BaPbZr₂O₆ (space group Pmm2), -1.6% axial strain in the [001] direction by MACE-MPA-0 (machine-learned potential) => volume 15.2 Å³ per atom